Computed values

| Compound | Functional | Relative energy E_rel (reference: R3m structure) [meV per atom] |
|---|---|---|
| 3C-carborundum | PET-MAD-S 1.6 (machine-learned potential) | -2.43 |